(V_O + H) complex near the interface of an amorphous Al2O3 layer on SnO(001), 1.1 Å into the amorphous Al2O3 from interface 1
functional: HSE06+D3(BJ)
remark: one site in one model; not checked against measurements
binding energy (positive if bound) relative to a free H atom (charge 0 before and after): 1.96 eV

N_Si–H complex near the SiO2/Si(001) interface (model 3), 3.9 Å into the Si from interface 1
functional: HISS
remark: one site in one model; not checked against measurements
binding energy (positive if bound) relative to a free H atom (charge 0 before and after): 3.33 eV
binding energy (positive if bound) relative to a free H atom (Fermi level at the VBM of Si): 3.28 eV
binding energy (positive if bound) relative to a free H atom (Fermi level at mid-gap of Si): 3.33 eV
binding energy (positive if bound) relative to a free H atom (Fermi level at the CBM of Si): 2.94 eV

C on O's site with added H near the interface of amorphous Al2O3 on bixbyite In2O3(001), 0.4 Å into the amorphous Al2O3 from interface 1
functional: HISS
remark: one site in one model; includes a wider rearrangement of the stack; the defect moves or rebonds away from this site; not checked against measurements
binding energy (positive if bound) relative to a free H atom (charge +4 before and after): 1.86 eV

(V_As + H) near the interface of cation-terminated In0.5Ga0.5As(001) with overlying Al2O3, 2.0 Å into the In0.5Ga0.5As from interface 1, the upper cation-terminated (001) face of In0.5Ga0.5As against Al2O3
functional: r²SCAN
remark: one site in one model; includes a wider rearrangement of the stack; the passivant doesn't stay bonded at the defect; its depth differs with its charge; not checked against measurements
binding energy (positive if bound) relative to a free H atom (charge +1 before and after): 1.86 eV